First-principles data

[DFT-r2SCAN] Hf3ZrCN2 in I4mm: formation energy per atom = -1.4 eV per atom
[DFT-r2SCAN] TiPt4Al3 in P4/mmm: volume per atom = 15 Å³/atom